GeO₄V in No. 82
functional: GGA-PBEsol
formation energy: -1.91 eV per atom

BaSc4Ga5 in P4/mmm
functional: AM05
remark: doubtful: it includes the strain energy of another functional's geometry
formation energy: -0.57 eV per atom

Ag₂HfMgSe₄ in No. 82
functional: GGA-PBEsol
formation energy: -0.70 eV per atom

BeMg₂SeTe₂ in No. 44
functional: SevenNet-0+D3(BJ) (machine-learned potential)
formation energy: -0.73 eV per atom

Cl₂GeY₂ in No. 166
functional: vdW-DF3-opt2
formation energy: -1.82 eV per atom

stannite-type Cu₂HgS₄Sn
functional: r²SCAN
formation energy: -0.39 eV per atom

Al₆CuSb₂ in No. 189
functional: SG4
formation energy: 0.08 eV per atom

Cu₃Mg₃P₄ in No. 215
functional: r²SCAN
formation energy: -0.26 eV per atom

KSbSeTe in No. 160
functional: vdW-DF3-opt2
remark: doubtful: it includes the strain energy of another functional's geometry
formation energy: -0.64 eV per atom

Cs₂K₂Se₄Zr in No. 21
functional: GAM
formation energy: -1.04 eV per atom

Pt3Al4 in R-3m
functional: LDA
remark: doubtful: it includes the strain energy of another functional's geometry
formation energy: -0.95 eV per atom

Pb2Hg2SeTe3 in Cm
functional: r²SCAN
formation energy: -0.32 eV per atom

TlY₂Zn₂ in No. 127
functional: GGA-PBEsol
formation energy: -0.40 eV per atom

AgCoLa₂ in No. 166
functional: PET-OMat-S (machine-learned potential)
formation energy: -0.12 eV per atom

O₆PbSn₂Zn in No. 146
functional: PBEsol+D3(BJ)
remark: doubtful: it includes the strain energy of another functional's geometry
formation energy: -1.53 eV per atom

Cr₃O₅Sr₂ in No. 65
functional: LDA
remark: doubtful: it includes the strain energy of another functional's geometry
formation energy: -2.21 eV per atom

AlB₄N₅ in No. 119
functional: r²SCAN
formation energy: -1.22 eV per atom

Hf4InGaC2 in R-3m
functional: r2SCAN+SOC
remark: doubtful: it includes the strain energy of another functional's geometry
formation energy: -0.84 eV per atom

Ni₂RuSc₄Zn in No. 166
functional: r2SCAN+rVV10
formation energy: -0.51 eV per atom

GaAl4N2As3 in I-4m2
functional: WC
remark: doubtful: it includes the strain energy of another functional's geometry
formation energy: -0.51 eV per atom

ordered SnZnTe₀.₇₅Se₁.₂₅ in No. 8
functional: r2SCAN+rVV10
formation energy: -0.40 eV per atom

hexagonal Fe₃Sn
functional: r²SCAN
formation energy: 0.05 eV per atom

Ba₃CaGe₂O₉ in No. 164
functional: BEEF-vdW
remark: doubtful: it includes the strain energy of another functional's geometry
formation energy: -2.24 eV per atom

YSc2Sb3 in I4/mmm
functional: WC
remark: doubtful: it includes the strain energy of another functional's geometry
formation energy: -1.05 eV per atom

GaSnTi₄ in No. 187
functional: LAK
formation energy: -0.32 eV per atom

Pd₃Sc₂Y in No. 123
functional: GGA-PBEsol
formation energy: -0.89 eV per atom

LiAlS₂ (lithium aluminum disulfide) in No. 122
functional: LDA
remark: doubtful: it includes the strain energy of another functional's geometry
formation energy: -1.38 eV per atom

Ag₃LaSb₂ in No. 164
functional: r²SCAN
formation energy: -0.51 eV per atom

Cd₃SeTe₂ in No. 139
functional: SevenNet-0 (machine-learned potential)
formation energy: -0.36 eV per atom

Ir₆TiV in No. 187
functional: OFR2
formation energy: -0.61 eV per atom

Ga₂O₈SbTa in No. 65
functional: BLYP
remark: doubtful: it includes the strain energy of another functional's geometry
formation energy: -1.84 eV per atom

Co₆MoNi₃Ti₂ in No. 160
functional: LDA
remark: doubtful: it includes the strain energy of another functional's geometry
formation energy: -0.34 eV per atom